Simulation summary

* a free-standing (10-10) film of 12 cation layers cut from α (corundum, R-3c) Al2O3, indexed on a 4.8 × 4.8 × 13.0 Å cell, with 3 HF taken up on each face per 62 Å² cell: PBEsol on r²SCAN+rVV10 geometries (remark: not checked against measurements; sensitive to the arrangement of H) absolute vacuum-level difference between the two surfaces 0.00 eV
* fcc Cu(111) / D019 Al3Y(0001) junction, listed from the bottom up, matched at 19:3 surface cells, strained by up to 0.5%, each crystal's close-packed rows turned from the last one's by 7°: RPBE (remark: the same calculation in r2SCAN missed its lab check; an idealized interface) work of adhesion between the lower Cu and the upper Al3Y 2.01 J/m²
* diamond cubic silicon in Fd-3m, #227, Sn–N defect pair (Sn_Si–N_i), charge -1, Cs symmetry, atom: the defect's N, with 3 Si as neighbours: DFT-r2SCAN ω_E (stiffest axis, all other atoms clamped) 826 cm-1, single-atom vibrational frequency along the axis of intermediate stiffness with all other atoms frozen 673 cm-1, lowest principal Einstein frequency of the atom with the rest of the lattice held fixed 277 cm-1
* the reaction Ti(CH3CH(CH3)O)3* → Ti(CH3CH(CH3)O)2* + CH3CH(CH3)O* on Si-terminated C49-TiSi2(021) (axes a < c < b): RPBE//rev-vdW-DF2 barrier height from the adsorbed reactant to the transition state 0.29 eV
* non-crystalline InGaZnO4, nearest metal to an H on metal at interstitial H (charge -1): LAK ΔSCF on r²SCAN geometries (remark: not checked against measurements; a learned potential made the glass; some sites aren't minima in HSE06; some sites include a lasting rearrangement of the glass; most sites probably have a lower form) Ga 2p ΔBE spread (1σ over the 17 selected sites that are Ga) 0.25 eV
* α-quartz SiO2 in P3221, interstitial C, charge -1, spin 1/2, about C1 symmetry, nucleus: O with 1 C at 1.33 Å and 1 Si at 1.84 Å, part of the defect, 1.33 Å from the atom with the most spin: DD-PBE0 on HSE06 geometries a_iso(¹⁷O) -40.9 MHz, anisotropic part b of the ¹⁷O hyperfine interaction (A∥ = a_iso + 2b) -36.4 MHz, Voronoi spin population of the atom 0.196 electrons
* gaseous Ni(nacnac)2, nacnac: N,N'-dimethyl-2,4-pentanediiminato: ωB97M-V//PBE0-D3(BJ) ΔE(BS singlet − triplet) 35.9 kJ/mol
* Zr4Al3 in P6/mmm, #191, averaged over orientations, single crystal with fully diffuse surfaces: r²SCAN + a Boltzmann size-effect model (remark: not checked against measurements; its bulk resistivity comes from a calculation that missed its lab check) resistivity of a 5 nm wide square wire at 295 K 63.8 uOhm cm, resistivity of a 10 nm wide square wire at 295 K 43.9 uOhm cm, resistivity of a 20 nm wide square wire at 295 K 33.9 uOhm cm, resistivity of a 50 nm wide square wire at 295 K 28.2 uOhm cm
* a-SiOC (9 at.% C, H-free, Si42C10O64 supercell), one NH3 molecule, at one cell's bottleneck, in a ring of 9 Si, 2 C and 7 O atoms, centred 1.57 Å from the nearest atom of the undisturbed glass, closest contact H to O 1.70 Å: r²SCAN+rVV10 (remark: the glass is a bond-switching model; for the intact gas, which may also react with the glass) diffusion jump length λ 4.2 Å, max. net displacement of a matrix atom in the diffusion jump 0.6 Å, ΔE‡ for that one hop from the shallower to the deeper site (coarser settings) 0.91 eV, migration energy E_m for that individual jump from its deeper side, computed with coarser settings 1.80 eV
* gas-phase dissociative electron attachment e⁻ + Sn(NMe2)3 → Sn(NMe2)2⁻ + NMe2: PBE0-D3(BJ)//ωB97X-D3(BJ) (remark: not checked against measurements) thermochemical threshold at 0 K 0.31 eV
* the reaction Ta(HBr)(NH2)Br4* → Ta(NH2)Br4* + HBr* on N-terminated ε-TaN(10-11): rev-vdW-DF2 (remark: this method missed its lab check; only an estimate, as no saddle converged; a reactant or product has no intact minimum; further bonds break past the saddle) barrier height from the adsorbed reactant to the transition state 0.00 eV
* nickel monoaluminide in Pm-3m, #221, in uniaxial strain normal to (100), lateral lattice held: DFT-r2SCAN (remark: run without spin, though a magnetic state lies lower at the highest stress; past the first instability in r2SCAN) dilatation at 57% applied strain in tension 57.0 %, dilatation at 60% applied strain in tension 60.0 %, dilatation at 63% applied strain in tension 63.0 %, dilatation at 66% applied strain in tension 66.0 %
* clean Mo(110), I atom (bonded to 3 Mo of the surface; one of 2 alike) of reacted SiH2I2 (split into Si (on Mo), 2 × H (on Mo) and 2 × I (on Mo)), coverage 0.89 per nm²: r²SCAN on r²SCAN+rVV10 geometries (remark: other products may be lower) Bader charge on I in the ground state -0.44 e, Bader charge on core-ionised I, counting the hole's positive charge -0.07 e, Bader electrons gained by the adsorbate upon core-hole creation (overestimates the charge transfer) 0.68
* amorphous Si3N4 with 4.3 NH2 and 4.3 NH per 100 Å² of surface, MoO2Cl2 adsorbed on a full inhibitor layer of HCOOH (bound by HCOOH + NH2* → CHO2* + NH3; 4.3 per nm²), 1.16 nm² cell: HSE06-D3(BJ)//r²SCAN+rVV10 (remark: not checked against measurements; one patch of a glass that a learned potential made; the slab has a lower form) molecular E_ads, negative for exothermic adsorption -1.09 eV
* unsupported 8-cation-layer (110) slab cleaved from ferroelectric o-HfO2 (Pca21), polar axis c, with 5 H2O taken up on each face per 36 Å² cell: r²SCAN+rVV10 (remark: not checked against measurements; some molecules are loosely bound and turn easily; sensitive to the arrangement of H; the k-mesh can miss a band edge) IE (higher-E_vac face) 5.96 eV, ionization energy of the surface with the lower vacuum level 5.77 eV, electron affinity referenced to the higher of the slab's two vacuum levels 0.89 eV, χ (surface with lower E_vac) 0.69 eV, theoretical E_gap (counting any surface states) 5.07 eV
* gas-phase ion-pair formation e⁻ + GeMeI2 → GeMeI⁺ + I⁻ + e⁻: r²SCAN-D4//ωB97X-D3(BJ) (remark: not checked against measurements) thermochemical threshold at 0 K 6.96 eV
* adsorbate-free InN(10-10), reaction SiH4(g) → SiH3* + H* (dissociative adsorption; SiH3 goes to the N atom and H to the In atom) at two bonded surface atoms (bare In and bare N), 1.61 nm² cell: r²SCAN+rVV10 Bader charge of the reacting In atom at the transition state 1.50 e, Bader charge of the reacting N atom at the transition state -1.51 e, Bader charge of the reacting Si atom at the transition state 2.77 e, Bader charge of the reacting H atom at the transition state -0.69 e
* amorphous TiO2 film surface with an areal OH density of 4.1/nm², reaction Si(nPr)(OMe)3 → Si(nPr)(OMe)2* + OMe* (Si(nPr)(OMe)3 = trimethoxy(propyl)silane), 1.46 nm² cell: r²SCAN+rVV10 (remark: this method missed its lab check on barriers; one patch of a glass that a learned potential made) E_a from the adsorbed state 0.20 eV, transition-state energy relative to the separated reactants -1.20 eV
* splitting of Ru(CH2CHCH2)(CH2CCH2)* into co-products Ru(CH2CHCH2)* and CH2CCH2* on the (0001) face of ruthenium: r²SCAN+rVV10//rev-vdW-DF2 (remark: the same calculation in rev-vdW-DF2 missed its lab check) barrier height from the adsorbed reactant to the transition state 0.57 eV
* gold in Fm-3m, #225, Au-site Ni at the (111) ISF: DFT-r2SCAN (remark: not checked against measurements) E_seg at the site nearest the fault plane, negative for binding 0.073 eV, segregation energy at the lowest-energy site near the fault (negative = bound) 0.005 eV
* a Ge dangling bond (backed by two Ge and one O) near the interface of SiO2 on Ge(001), 0.6 Å into the Ge from interface 1, total charge 0, reaction: Ge• + H2O → Ge-OH + H: DFT-HSE06 (remark: one path at one site in one model; the bonds that change differ from those named; the released atom ends up bonded, not free; an end point may not be fully relaxed; not checked against measurements) energy of the transition state relative to the final state 0.27 eV
* bare Rh(111), surface Rh atom (bonded to 9 Rh, and to Ru of the adsorbate; level with the adsorbate-free surface's top heavy atom; one of 3 alike) beside the adsorbed product of the step RuCp2 → Ru(C5H5)* + C5H5*, coverage 1.01 per nm²: r²SCAN ΔSCF on r²SCAN+rVV10 geometries (remark: its lab check passed, but had no case like this; the product may have lower forms) binding energy of the Rh 3d5/2 photoemission line (zero at the Fermi level, calibrated using one measured line) 307.06 eV, XPS chemical shift of Rh 3d5/2 from the substrate component -0.16 eV, initial-state contribution to the Rh 3d5/2 core-level shift relative to the substrate peak -0.20 eV, final-state component of the Rh 3d5/2 CLS (referenced to the substrate line) 0.04 eV
* Ca2Rh5B4 in Fmmm, #69, r2SCAN structure, axes a < b < c: LAK mean Fermi velocity v_F 4.59 ×10⁵ m/s
* non-crystalline In–Ga–Zn oxide with [In]:[Ga]:[Zn] = 2:1:2, Ga atom (bonded to 5 O; 2.33 Å from the defect) at interstitial H (charge -1; as a hydroxyl; nearest metals Ga at 2.3 Å, In at 2.4 Å, In at 2.6 Å, Zn at 2.7 Å and In at 2.9 Å): HSE06 on r²SCAN geometries (remark: such values missed their lab check; a learned potential made the glass; metals trap two of the electrons, and in HSE06 such forms are almost never as stable as charge +1) ⁷¹Ga quadrupole coupling constant (C_Q) -40.2 MHz